Computed values

Crystal, Case, Method, Remark, Result
α-Al₂O₃(0001) bearing 15.3 bridging OH per nm² (hydroxylated), "reaction O-H* + GeBr4 → O-GeBr3* + HBr (first ligand exchange), 1.37 nm² supercell", r2SCAN+rVV10, this method missed its lab check on barriers; a lower path may exist; the saddle covers only part of the step, "activation barrier (from the adsorbed state) 0.74 eV; transition-state energy (relative to the separated reactants) 0.19 eV; overall barrier (largest rise from any state to a later one, desorption included) 0.88 eV"
Ge(110):H, "reaction SiH3CH3(g) + H* → SiH2CH3* + H2(g) (exchange with a surface group; the two bonds swap partners) at a surface Ge atom, 1.36 nm² surface cell", r2SCAN+rVV10, not checked against measurements, "activation barrier (from the adsorbed state) 2.22 eV; transition-state energy (relative to the separated reactants) 2.03 eV; reverse barrier (from the adsorbed products) 2.34 eV; overall barrier (largest rise from any state to a later one, desorption included) 2.22 eV"
otherwise H-terminated GaN(000-1), "reaction C2H5* + H* → C2H6(g) (recombinative desorption) at two neighbouring top atoms (N-C2H5 and N-H), H on 3 of every 4 surface atoms, 1.05 nm² slab cell", r2SCAN+rVV10, this method missed its lab check on barriers; a spin crossing wasn't calculated; its electronic state is in doubt, activation barrier 3.81 eV; reverse barrier (from the adsorbed products) 0.26 eV
(0001) face of beta-Si₃N₄ bearing 6.0 fluorine atoms and 6.0 NH groups per square nanometer, "etch step (*N)2(*NH)SiF + COF2(g) → (*N)2SiF2 + *NH(COF) (COF2 breaking the Si-N back bond (to *NH)), 1.50 nm² surface cell", r2SCAN+rVV10, this method missed its lab check on barriers, activation barrier (from the adsorbed state) 2.52 eV; transition-state energy (relative to the separated reactants) 2.14 eV; reverse barrier 0.60 eV; overall barrier (largest rise from any state to a later one) 2.52 eV
otherwise clean AlAs(110), "reaction SH* → S* + H* (decomposition of an adsorbed fragment; the group's H moves to a surface As atom that is three or more bonds from its site, and its S atom bonds to a surface Al atom that is two bonds from its site) at two bonded surface atoms (Al-SH and As-H), 1.36 nm² cell", rev-vdW-DF2//r2SCAN+rVV10, r2SCAN+rVV10 missed its lab check on barriers; the products lie above the transition state; the saddle covers only part of the step, activation barrier 0.44 eV
F-terminated bixbyite In₂O₃(111) (3.4 F nm⁻²), "ligand transfer F* + Al(CH3)3 → CH3* + AlF(CH3)2, which hands CH3 to a top In atom (originally bonded to 3 O and 3 F; already with 1 CH3 in place of as many F), 1.78 nm² surface cell", r2SCAN+rVV10, this method missed its lab check on barriers; a higher saddle may lie on the way; other bonds change too; the barrier may be largely the molecule's release from another site; the reagent may bind far more strongly at the surface's O, "activation barrier (from the adsorbed state) 1.32 eV; overall barrier (largest rise from any state to a later one, desorption included) 2.57 eV"
low quartz SiO₂(10-10) with 7.6 vicinal silanols per square nanometre, "etch step (*O)2Si(OH)2 + H2O(g) → (*O)Si(OH)3 + *OH (H2O breaking the Si-O back bond, with a neighbouring group of the surface as the proton's relay; once the site has reacted with 1 H2O), 1.31 nm² surface cell", HSE06-D3(BJ)//r2SCAN+rVV10 with a CCSD(T) cluster correction, r2SCAN+rVV10 missed its lab check on barriers; a higher saddle may lie on the way, activation barrier (from the adsorbed state) 1.86 eV; transition-state energy (relative to the separated reactants) 1.27 eV; reverse barrier 1.18 eV
clean (100) facet of MgO, "etch step COF2(g) → COF (on 1 Mg and 1 O) + F (on 2 Mg), with the surface's Mg-O parted (COF2 breaking its C-F bond), 1.41 nm² surface cell", HSE06-D3(BJ)//r2SCAN+rVV10, not checked against measurements; a lower path may exist; the path starts from an adduct; the saddle covers only a later part of the step; the saddle may be that of another motion, activation barrier (from the start of the path) 0.73 eV; transition-state energy (relative to the separated reactants) -0.72 eV